First-principles data

With r²SCAN+rVV10, we obtain for Tl2TeO2F4 in C2/m a tellurium 5p occupation number per atom of 1.2, an occupied Te 5p band center relative to the valence band maximum of -6.13 eV, an oxygen 2p occupation number per atom of 4.9, an occupied O 2p band center relative to the valence band maximum of -1.82 eV, a fluorine 2p occupation number per atom of 5.6 and an occupied F 2p band center relative to the valence band maximum of -4.33 eV.

Calculations on KMoO(PO4)Cl in P4/nmm with r²SCAN+U yield an oxygen 2p occupation number per atom of 4.9, an occupied O 2p band center relative to the valence band maximum of -4.01 eV, a chlorine 3p occupation number per atom of 5.6 and an occupied Cl 3p band center relative to the valence band maximum of -1.67 eV.

With r²SCAN+rVV10, we obtain for C11H15ClN4 in P21 a chlorine 3p occupation number per atom of 5.8 and an occupied Cl 3p band center relative to the valence band maximum of -0.13 eV.

With r²SCAN, we obtain for La4CoRu3Si4 in P-4m2 a ruthenium 4d occupation number per atom of 7.4, an EF-referenced center of mass of the occupied Ru 4d partial DOS of -2.61 eV, a silicon 3p occupation number per atom of 2.8 and an EF-referenced center of mass of the occupied Si 3p partial DOS of -3.04 eV.

With r²SCAN+rVV10, we obtain for C3H6N6O in P21/c a nitrogen 2p occupation number per atom of 2.9 and an occupied N 2p band center relative to the valence band maximum of -4.37 eV.

Calculations on Ti5Si in P-62m with r²SCAN yield a titanium 3d occupation number per atom of 3.0, an EF-referenced center of mass of the occupied Ti 3d partial DOS of -1.48 eV, a silicon 3p occupation number per atom of 3.2 and an EF-referenced center of mass of the occupied Si 3p partial DOS of -3.46 eV.

With r²SCAN+rVV10, we obtain for C5N2S3Cl3 in P21/c a carbon 2p occupation number per atom of 2.3, an occupied C 2p band center relative to the valence band maximum of -6.77 eV, a nitrogen 2p occupation number per atom of 3.4, an occupied N 2p band center relative to the valence band maximum of -5.12 eV, a sulfur 3p occupation number per atom of 3.6 and an occupied S 3p band center relative to the valence band maximum of -4.97 eV.

Calculations on RbZnScTe3 in Cmcm with r²SCAN+rVV10 yield a tellurium 5s occupation number per atom of 1.8, an occupied Te 5s band center relative to the valence band maximum of -10.86 eV, a tellurium 5p occupation number per atom of 4.9 and an occupied Te 5p band center relative to the valence band maximum of -2.24 eV.

Calculations on potassium difluorophosphate (KPO2F2) in Pnma with r²SCAN yield a potassium 3p occupation number per atom of 6.0, an occupied K 3p band center relative to the valence band maximum of -10.36 eV, a phosphorus 3p occupation number per atom of 1.1, an occupied P 3p band center relative to the valence band maximum of -4.51 eV, an oxygen 2p occupation number per atom of 5.0 and an occupied O 2p band center relative to the valence band maximum of -1.56 eV.

Calculations on Ba2CuGa7 in P-4m2 with r²SCAN yield a gallium 4p occupation number per atom of 2.3 and an EF-referenced center of mass of the occupied Ga 4p partial DOS of -3.02 eV.

With r²SCAN+rVV10, we obtain for K2AgGeCl5 in Cmc21 a potassium 3p occupation number per atom of 6.0, an occupied K 3p band center relative to the valence band maximum of -12.67 eV, a silver 4d occupation number per atom of 9.9, an occupied Ag 4d band center relative to the valence band maximum of -1.96 eV, a germanium 4s occupation number per atom of 1.9 and an occupied Ge 4s band center relative to the valence band maximum of -6.06 eV.

With r²SCAN, we obtain for Sc2Hf2Rh3 in R-3m a scandium 3d occupation number per atom of 1.7, an EF-referenced center of mass of the occupied Sc 3d partial DOS of -2.00 eV, a hafnium 5d occupation number per atom of 2.9, an EF-referenced center of mass of the occupied Hf 5d partial DOS of -2.94 eV, a rhodium 4d occupation number per atom of 8.3 and an EF-referenced center of mass of the occupied Rh 4d partial DOS of -3.22 eV.